{"formula": "TlCa6Cl13", "sg": "R-3", "case": "temperature: 300", "xc": "r²SCAN", "four-phonon (4ph) share of scattering among the phonons responsible for heat transport at 300 K from the Peierls–Boltzmann equation in r2SCAN [%]": 17, "mean free path above which phonons carry half of the heat at 300 K (Boltzmann transport, r²SCAN) [nm]": 5.7}
{"formula": "BaIrB", "sg": "Cmce", "xc": "r²SCAN", "formation energy [eV per atom]": -0.53}
{"formula": "Na2ZnGeS4", "sg": "I-4", "xc": "r²SCAN+rVV10", "formation energy [eV per atom]": -0.98}
{"formula": "NaUO2(BO3)", "sg": "Cm", "xc": "r²SCAN", "electronic contribution to the dielectric constant": 3.55}